{"compound": "CdMnS2", "space_group": "Cm", "method": "PBE", "magnetic moment [μB per atom]": 1.25}
{"compound": "TaVO4", "space_group": "Pmn21", "system": "on the lattice of TaNbO4", "method": "HSEsol", "magnetic moment [μB per atom]": 0.33}